Calculated properties

r2SCAN+rVV10 gives a vacancy of Ge in free-standing monolayer GeSe (puckered) (remark: one charge is never the lowest in HSE06 (negative U); such values missed their lab check) a (1-/0) charge transition level above the VBM of 0.76 eV, a (1-/0) charge transition level below the CBM of 0.84 eV and an ε(0/-1) vs. vacuum of -4.22 eV.